| formula | space group | case | theory | remark | result |
|---|---|---|---|---|---|
| MgZr(110) | No. 129 | 10.8 Å thick film | PBEsol | - | surface energy 1.39 J/m2 |
| Ti4C2O(001) | No. 12 | 9.2 Å thick film | r²SCAN+D3(BJ) | - | work function φ 4.49 eV |
| FeRuCoNi | No. 69 | - | HSE06 | - | theoretical band gap 0.00 eV |
| Ca2MgGa3Al4 | No. 115 | neutral V_Ca defect, cell size N_atoms = 30 | PBEsol | - | N(E) within ~0.4 eV of EF 0.282 states/eV per atom |
| Ni3AlTe4 | No. 121 | - | PET-OMat-S (machine-learned potential) | - | ΔEf -0.16 eV per atom |
| Cs2Li3GaO4 | No. 72 | neutral Ga_Li defect (site 1 of 2), cell size N_atoms = 40 | r2SCAN | - | mean outward relaxation of the nearest neighbours around the defect 0.202 angstrom; maximum host-atom displacement Δr_max 0.751 angstrom |
| Co6BSn2 | Fm-3m | - | r2SCAN | doubtful | N(E) within ~0.2 eV of EF 0.632 states/eV per atom; degree of spin polarisation around EF -49.54 % |
| Mg2TiSn | No. 123 | neutral V_Sn defect, 32-atom host supercell, chemical potentials taken from the elemental phases | r²SCAN+SOC | doubtful: it includes the strain energy of another functional's geometry | ΔEf 2.72 eV |
| Sc5Co2Au | Fmmm | neutral Au-on-Sc antisite (site 3 of 3), 32-atom cell | LDA | - | N(E) within ~0.4 eV of EF 0.971 states/eV per atom |
| NpSi(001) | No. 63 | 17.0 Å thick film | r²SCAN+SOC | - | work function φ 4.17 eV |
| LaZnAl | C2/m | neutral Al vacancy, 24-atom cell | r²SCAN+SOC | - | N(E) within ~0.4 eV of EF 0.578 states/eV per atom |
| RhCu8(110) | No. 139 | 21.5 Å thick film | r2SCAN | - | ⟨dNN⟩ 2.505 angstrom; film thickness measured between the outermost atomic centers 19.72 angstrom; minimum atomic pair distance r_min 2.477 angstrom |